DFT results

GaAlSr2Ba4O2 (space group I4/mmm, no. 139) was studied in vdW-DF3-opt1 (remark: doubtful: the cell and its end members may not have kept one structure), where its ΔH_mix relative to Ba2SrAlO (P4/mmm) and Ba2SrGaO (P4/mmm) equals 0.254 meV/atom.